TaNbMo₂As₄ in Pm, (001) in-plane biaxial strain of -3.6%, no out-of-plane cell relaxation; PET-OMat-S (machine-learned potential); energy relative to the unstrained cell 49.91 meV/atom; mean in-plane stress, positive in tension -14.02 GPa
InGaN₂ in P4̄m2, -1% (001) biaxial strain; GFN1-xTB (tight binding); energy relative to the unstrained cell 1.061 meV/atom; mean in-plane stress, positive in tension -1.154 GPa
CdZnS₂ in P4̄m2, -0.5% (110) biaxial strain; PBE+D3; energy relative to the unstrained cell 0.273 meV/atom; mean in-plane stress, positive in tension -0.338 GPa
WMoGeSi₃ in Amm2, -2.25% strain applied along the [010] axis; DFT (PBE); energy relative to the unstrained cell 9.590 meV/atom; uniaxial stress, positive in tension -9.908 GPa
Nb2CN in R-3m, -1.5% biaxial strain in the (0001) plane; DFT (PBEsol) (remark: doubtful); energy relative to the unstrained cell 8.209 meV/atom
Pb8S3Se5 in Pm, +0.8% biaxial strain in the (001) plane; rev-vdW-DF2; energy relative to the unstrained cell 1.287 meV/atom; mean in-plane stress, positive in tension 0.960 GPa
NaAgO2 in C2/m, +1.5% shear strain between [010] and [100]; PET-OMat-S (machine-learned potential); energy relative to the unstrained cell 0.122 meV/atom; shear stress 0.187 GPa
BC8 germanium, (111) in-plane biaxial strain of -3%, no out-of-plane cell relaxation; PET-OMat-S (machine-learned potential); energy relative to the unstrained cell 18.03 meV/atom; mean in-plane stress, positive in tension -4.808 GPa
Li₂TaNbO₆ in R3̄, (0001) in-plane biaxial strain of -4.5%, no out-of-plane cell relaxation; MACE-MPA-0 (machine-learned potential); energy relative to the unstrained cell 49.74 meV/atom; mean in-plane stress, positive in tension -17.79 GPa
Bi₆TeSe₅ in P3m1, (0001) in-plane biaxial strain of -1.5%, no out-of-plane cell relaxation; PET-OMAD-S+D3(BJ) (machine-learned potential); energy relative to the unstrained cell 4.194 meV/atom; mean in-plane stress, positive in tension -1.663 GPa
ZrPtS₄ in P2/m, under uniaxial strain of +3% in the [001] direction, other dimensions fixed; PBE+D3(BJ); energy relative to the unstrained cell 5.107 meV/atom; uniaxial stress, positive in tension 2.684 GPa
TaTiRe2 in P2/m, -1.5% biaxial strain in the (001) plane; PET-OMAD-S (machine-learned potential); energy relative to the unstrained cell 7.007 meV/atom; mean in-plane stress, positive in tension -4.963 GPa
purple plague (AuAl2) in Fm-3m, +0.8% uniaxial strain along [001]; EAM (force field); energy relative to the unstrained cell -0.168 meV/atom; uniaxial stress, positive in tension -0.341 GPa
RhCo₃Si₄ in R3, +1.6% (0001) biaxial strain; GFN1-xTB (tight binding); energy relative to the unstrained cell 4.358 meV/atom; mean in-plane stress, positive in tension 3.512 GPa
Ge₃Si₃N₈ in Pm, under uniaxial strain of -2.25% in the [010] direction, other dimensions fixed; PET-MAD-S 1.6 (machine-learned potential); energy relative to the unstrained cell 9.032 meV/atom; uniaxial stress, positive in tension -11.63 GPa
CoNiAl₂ in Cmmm, +0.5% (001) biaxial strain; PET-OMat-S (machine-learned potential); energy relative to the unstrained cell 0.322 meV/atom; mean in-plane stress, positive in tension 0.889 GPa